Calculated properties

We ran r²SCAN on ordered Cs$_{0.5}$K$_{0.5}$Au [Amm2, orthorhombic] and found that its electron effective mass along the c axis is 0.23 m0, its electron effective mass along the a axis is 0.25 m0 and its electron effective mass along the b axis is 0.44 m0. We ran r²SCAN on AgSrY$_2$ [P4mm, tetragonal] and found that its lightness in the CIE L*a*b* color space is 78, its color coordinate a* is -1, its b* is 0.00 and its metric chroma C*$_{ab}$ is 1. We ran r2SCAN+rVV10 on Cs$_3$Se$_3$Tl [C2/m, monoclinic] and found that its occupied Se 4p band center relative to the valence band maximum is -0.73 eV. When V2Rh3Pd3 [Pmmm] is calculated with r²SCAN, the worst-axis ρ$_{0λ}$ is 11.4 ×10⁻¹⁶ Ω m² and the spin polarization of the current is 25 %.